## Fe–Rb pair (neutral atoms, isolated), lowest electronic state found, relative to the separate atoms
scalar-relativistic r2SCAN results
remark: not checked against measurements
potential energy of interaction with the atoms 1.2 Å apart: 44.48 eV
potential energy of interaction with the atoms 1.3 Å apart: 28.51 eV
potential energy of interaction with the atoms 1.4 Å apart: 18.33 eV
potential energy of interaction with the atoms 1.5 Å apart: 11.85 eV
potential energy of interaction with the atoms 1.6 Å apart: 7.792 eV
potential energy of interaction with the atoms 1.8 Å apart: 3.533 eV

## Sb–W pair (neutral atoms, isolated), lowest electronic state found, relative to the separate atoms
scalar-relativistic Hartree-Fock results
remark: not checked against measurements; lacks spin-orbit coupling, which matters here
potential energy of interaction with the atoms 1.1 Å apart: 196.2 eV
potential energy of interaction with the atoms 1.2 Å apart: 131.4 eV
potential energy of interaction with the atoms 1.3 Å apart: 89.32 eV
potential energy of interaction with the atoms 1.4 Å apart: 60.92 eV
potential energy of interaction with the atoms 1.5 Å apart: 41.23 eV
potential energy of interaction with the atoms 1.6 Å apart: 27.99 eV

## an isolated pair of neutral Si and P atoms, lowest electronic state found, relative to the separate atoms
scalar-relativistic PBE0 results
remark: not checked against measurements
potential energy of interaction with the atoms 0.4 Å apart: 1030.0 eV
potential energy of interaction with the atoms 0.45 Å apart: 778.1 eV
potential energy of interaction with the atoms 0.5 Å apart: 573.1 eV
potential energy of interaction with the atoms 0.6 Å apart: 324.6 eV
potential energy of interaction with the atoms 0.7 Å apart: 196.3 eV
potential energy of interaction with the atoms 0.8 Å apart: 125.5 eV

## Li–Mn pair (neutral atoms, isolated), lowest electronic state found, relative to the separate atoms
scalar-relativistic r2SCAN results
remark: not checked against measurements
potential energy of interaction with the atoms 2.2 Å apart: -0.077 eV
potential energy of interaction with the atoms 2.4 Å apart: -0.220 eV

## an isolated pair of neutral N and Hf atoms, lowest electronic state found, relative to the separate atoms
scalar-relativistic CCSD(T) results
remark: not checked against measurements; lacks spin-orbit coupling, which matters here
potential energy of interaction with the atoms 1.5 Å apart: -3.812 eV

## Sc–Sr pair (neutral atoms, isolated), lowest electronic state found, relative to the separate atoms
scalar-relativistic CCSD(T) results
remark: not checked against measurements
potential energy of interaction with the atoms 0.4 Å apart: 2707.2 eV
potential energy of interaction with the atoms 0.45 Å apart: 1916.4 eV
potential energy of interaction with the atoms 0.5 Å apart: 1403.5 eV
potential energy of interaction with the atoms 0.6 Å apart: 819.2 eV
potential energy of interaction with the atoms 0.7 Å apart: 509.6 eV
potential energy of interaction with the atoms 0.8 Å apart: 325.1 eV

## In–Hg pair (neutral atoms, isolated), lowest electronic state found, relative to the separate atoms
scalar-relativistic r2SCAN results
remark: not checked against measurements
potential energy of interaction with the atoms 1.5 Å apart: 40.14 eV
potential energy of interaction with the atoms 1.6 Å apart: 26.19 eV
potential energy of interaction with the atoms 1.8 Å apart: 11.02 eV
potential energy of interaction with the atoms 2 Å apart: 4.413 eV
potential energy of interaction with the atoms 2.2 Å apart: 1.544 eV
potential energy of interaction with the atoms 2.4 Å apart: 0.328 eV

## an isolated pair of neutral Cl and Sr atoms, lowest electronic state found, relative to the separate atoms
scalar-relativistic LDA results
remark: not checked against measurements
potential energy of interaction with the atoms 1.8 Å apart: 1.885 eV
potential energy of interaction with the atoms 2 Å apart: -2.196 eV
potential energy of interaction with the atoms 2.2 Å apart: -4.042 eV

## Ge–Rh pair (neutral atoms, isolated), lowest electronic state found, relative to the separate atoms
scalar-relativistic PBE0 results
remark: not checked against measurements
potential energy of interaction with the atoms 0.7 Å apart: 652.5 eV
potential energy of interaction with the atoms 0.8 Å apart: 397.2 eV
potential energy of interaction with the atoms 0.9 Å apart: 248.6 eV
potential energy of interaction with the atoms 1 Å apart: 156.9 eV
potential energy of interaction with the atoms 1.1 Å apart: 97.94 eV
potential energy of interaction with the atoms 1.2 Å apart: 59.50 eV

## Si–Ar pair (neutral atoms, isolated), lowest electronic state found, relative to the separate atoms
scalar-relativistic r2SCAN results
remark: not checked against measurements
potential energy of interaction with the atoms 0.15 Å apart: 9123.2 eV
potential energy of interaction with the atoms 0.2 Å apart: 5265.7 eV
potential energy of interaction with the atoms 0.25 Å apart: 3311.8 eV
potential energy of interaction with the atoms 0.3 Å apart: 2248.5 eV
potential energy of interaction with the atoms 0.35 Å apart: 1631.6 eV
potential energy of interaction with the atoms 0.4 Å apart: 1192.4 eV

## Sr–Au pair (neutral atoms, isolated), lowest electronic state found, relative to the separate atoms
scalar-relativistic Hartree-Fock results
remark: not checked against measurements
potential energy of interaction with the atoms 0.35 Å apart: 10189.6 eV
potential energy of interaction with the atoms 0.4 Å apart: 7027.5 eV
potential energy of interaction with the atoms 0.45 Å apart: 4939.7 eV
potential energy of interaction with the atoms 0.5 Å apart: 3505.1 eV
potential energy of interaction with the atoms 0.6 Å apart: 1889.2 eV
potential energy of interaction with the atoms 0.7 Å apart: 1102.6 eV

## Te–Au pair (neutral atoms, isolated), lowest electronic state found, relative to the separate atoms
scalar-relativistic Hartree-Fock results
remark: not checked against measurements
potential energy of interaction with the atoms 0.4 Å apart: 8811.2 eV
potential energy of interaction with the atoms 0.45 Å apart: 6155.3 eV
potential energy of interaction with the atoms 0.5 Å apart: 4457.7 eV
potential energy of interaction with the atoms 0.6 Å apart: 2507.4 eV
potential energy of interaction with the atoms 0.7 Å apart: 1456.7 eV
potential energy of interaction with the atoms 0.8 Å apart: 871.8 eV

## Co–W pair (neutral atoms, isolated), lowest electronic state found, relative to the separate atoms
scalar-relativistic MP2 results
remark: not checked against measurements; lacks spin-orbit coupling, which matters here; far from CCSD(T), as second order isn't enough
potential energy of interaction with the atoms 1.3 Å apart: 19.36 eV
potential energy of interaction with the atoms 1.4 Å apart: 8.141 eV
potential energy of interaction with the atoms 1.5 Å apart: 2.045 eV
potential energy of interaction with the atoms 1.6 Å apart: -1.679 eV
potential energy of interaction with the atoms 1.8 Å apart: -3.732 eV

## isolated neutral Te–Te atom pair, lowest electronic state found, relative to the separate atoms
scalar-relativistic r2SCAN results
remark: not checked against measurements
potential energy of interaction with the atoms 1.4 Å apart: 62.24 eV
potential energy of interaction with the atoms 1.5 Å apart: 42.02 eV
potential energy of interaction with the atoms 1.6 Å apart: 27.85 eV
potential energy of interaction with the atoms 1.8 Å apart: 10.72 eV
potential energy of interaction with the atoms 2 Å apart: 2.325 eV
potential energy of interaction with the atoms 2.2 Å apart: -1.472 eV

## an isolated pair of neutral Cl and Tc atoms, lowest electronic state found, relative to the separate atoms
scalar-relativistic Hartree-Fock results
remark: not checked against measurements
potential energy of interaction with the atoms 0.25 Å apart: 7912.2 eV
potential energy of interaction with the atoms 0.3 Å apart: 5224.6 eV
potential energy of interaction with the atoms 0.35 Å apart: 3646.4 eV
potential energy of interaction with the atoms 0.4 Å apart: 2553.2 eV
potential energy of interaction with the atoms 0.45 Å apart: 1820.4 eV
potential energy of interaction with the atoms 0.5 Å apart: 1337.9 eV

## Os–Pt pair (neutral atoms, isolated), lowest electronic state found, relative to the separate atoms
scalar-relativistic Hartree-Fock results
remark: not checked against measurements; lacks spin-orbit coupling, which matters here
potential energy of interaction with the atoms 1.1 Å apart: 192.0 eV
potential energy of interaction with the atoms 1.2 Å apart: 118.7 eV
potential energy of interaction with the atoms 1.3 Å apart: 74.00 eV
potential energy of interaction with the atoms 1.4 Å apart: 46.49 eV
potential energy of interaction with the atoms 1.5 Å apart: 29.60 eV
potential energy of interaction with the atoms 1.6 Å apart: 19.15 eV